CdAg₂GeTe₃Se (space group #8) was studied in HSE, where its calculated band gap equals 0.6 eV.